| Crystal | Symmetry | Case | Functional | Remark | Result |
|---|---|---|---|---|---|
| La2RuN3 | Immm | - | HSE06 hybrid DFT | - | electronic DOS in a window of about ±0.4 eV centered on the Fermi energy 0.466 states/eV per atom |
| triclinic Sc6Te5BrS6 | P-1, no. 2 | far pair | r2SCAN+D3(BJ)-ATM | doubtful: it includes the strain energy of another functional's geometry | E_int of the pair (< 0 for attraction) -0.038 eV |
| cubic InAg2Ca(110) surface | Fm-3m, no. 225 | 4.9 Å film | r2SCAN meta-GGA | - | average nearest-neighbor distance 2.893 Å; z_max − z_min of the slab's atomic positions 3.108 Å; minimum interatomic distance 2.850 Å |
| tetragonal Zn3Sr2As2O2(100) surface | I4/mmm, no. 139 | 6.1 Å film | HSE06 hybrid DFT | - | electron affinity 3.2 eV |
| tetragonal Ga4V2Mg | I4/mmm, no. 139 | - | SOGGA11 | - | electronic DOS in a window of about ±0.4 eV centered on the Fermi energy 0.572 states/eV per atom |
| SnPdSe3 | - | substitutional bismuth on the selenium site (next to 3 Pd) in a sheet, 1 in 12 | TM | doubtful | work function 5.3 eV |
| Y4GeBi2Te | P2/m | neutral Bi-on-Te antisite, 32-atom cell | DFT (PBEsol) | - | electronic DOS in a window of about ±0.4 eV centered on the Fermi energy 0.250 states/eV per atom |
| MoFe2Co2 | P-1 | - | PBEsol+DMFT | - | largest lasting magnetic moment of any d shell in the paramagnetic regime 1.922 μB; largest instantaneous d-shell magnetic moment 2.410 μB |
| tetragonal CrHf4N4 | I4/m, no. 87 | - | DFT (PBEsol) | - | calculated E_gap 0.0 eV |
| triclinic BiSrNO5 | P1, no. 1 | - | vdW-DF-cx | - | calculated largest energy gap near the Fermi level 2.286 eV; calculated HOMO-LUMO gap 2.286 eV |
| La2Cu2Ga | P4/mbm | - | SevenNet-l3i5 (machine-learned potential) | - | lowest zone-centre optic mode frequency (negative when imaginary) 39.18 cm⁻¹ |
| Sc2CoAl3 | P63/mmc | - | DFT (PBEsol) | - | electronic DOS in a window of about ±0.4 eV centered on the Fermi energy 0.753 states/eV per atom |
| rhombohedral Ti4MgS8 | R-3m, no. 166 | substitutional chlorine on the sulfur site (3-fold site), 1 in 32 | vdW-DF3-opt1 | doubtful: it includes the strain energy of another functional's geometry | energy of substitution -0.8 eV |
| monoclinic ZnAg2AsSe2S2 | C2, no. 5 | - | HSE06 hybrid DFT | doubtful: it includes the strain energy of another functional's geometry | ΔH_mix relative to Ag2ZnAsS4 (I-4) and Ag2ZnAsSe4 (I-4) 4.657 meV atom⁻¹ |
| CoPd2Ni9 | P4/mmm | neutral Ni vacancy (site 2 of 4), 48-atom cell | r2SCAN+rVV10 | - | electronic DOS in a window of about ±0.4 eV centered on the Fermi energy 1.095 states/eV per atom; spin polarisation near the Fermi level -73.58 %; largest atomic spin magnetic moment 2.115 μB |
| tetragonal Cu4Ni | I4/m, no. 87 | - | DFT (PBEsol) | - | average volume per atom 11 Å³ per atom |